According to r²SCAN, an extra Co atom in organosilicate glass (SiCOH) with two methyl groups to three Si (charge +1, mean over cells) (remark: not checked against measurements; the glass is a bond-switching model) has a barrier for 10 Å migration out of its deepest site of 0.78 eV.
According to r²SCAN+rVV10 on r²SCAN geometries, an additional copper atom in the amorphous Nb2O5 matrix (in charge state +2, mean value across supercells) (remark: not checked against measurements; a learned potential made the glass) has a barrier for 10 Å migration out of its deepest site of 1.29 eV.
At the DD-PBE0 on r²SCAN geometries level, an additional copper atom in the amorphous Hf2Si2O5N2 matrix (in charge state 0, mean value across supercells) (remark: not checked against measurements; a learned potential made the glass; charge or spin leaves the guest in some cells) shows a barrier for 10 Å migration out of its deepest site of 1.50 eV.
At the HSE06 on r²SCAN geometries level, an additional lithium atom in the amorphous MgSiO3 matrix (in charge state +1, mean value across supercells) (remark: not checked against measurements; a learned potential made the glass) shows a barrier for 10 Å migration out of its deepest site of 1.47 eV.
According to r²SCAN, an additional molybdenum atom in the amorphous In2O3 matrix (in charge state +6, mean value across supercells) (remark: not checked against measurements; a learned potential made the glass; a saddle is unconfirmed; a lower path may be missing) has a barrier for 10 Å migration out of its deepest site of 5.44 eV.
At the PBEsol on r²SCAN geometries level, an extra Ca atom in hydrogenated amorphous silicon carbide (SiC:H) with 42% H (charge 0, mean over cells) (remark: not checked against measurements; the glass is a bond-switching model; a lower path may be missing) shows a barrier for 10 Å migration out of its deepest site of 2.53 eV.
According to DD-PBE0 on r²SCAN geometries, an additional beryllium atom in the amorphous SiO2 matrix (in charge state 0, mean value across supercells) (remark: not checked against measurements; a learned potential made the glass; an electronic state is unsure; a lower path may be missing) has a barrier for 10 Å migration out of its deepest site of 4.14 eV.
At the PBEsol on r²SCAN geometries level, an extra zinc atom in a bond-switched, ordinary-density glassy SiO2 model (in charge state 0, mean value across supercells) (remark: not checked against measurements; the glass is a bond-switching model) shows a barrier for 10 Å migration out of its deepest site of 0.81 eV.
At the DD-PBE0 on r²SCAN geometries level, an additional sodium atom in the amorphous Al3O3N matrix (in charge state +1, mean value across supercells) (remark: not checked against measurements; a learned potential made the glass; a lower path may be missing) shows a barrier for 10 Å migration out of its deepest site of 2.85 eV.
At the DD-PBE0 on r²SCAN geometries level, one extra Rh atom in organosilicate glass (SiCOH) with a 1:1 methyl:Si ratio (in charge state 0, mean value across supercells) (remark: not checked against measurements; the glass is a bond-switching model) shows a barrier for 10 Å migration out of its deepest site of 1.00 eV.
At the HSE06 on r²SCAN geometries level, an additional aluminum atom in the amorphous InGaZnO4 matrix (in charge state +3, mean value across supercells) (remark: not checked against measurements; a learned potential made the glass; a lower path may be missing) shows a barrier for 10 Å migration out of its deepest site of 3.36 eV.
At the r²SCAN+rVV10 on r²SCAN geometries level, an additional cesium atom in the amorphous SiO2 matrix (in charge state +1, mean value across supercells) (remark: the same calculation in r2SCAN missed its lab check; a learned potential made the glass) shows a barrier for 10 Å migration out of its deepest site of 1.83 eV.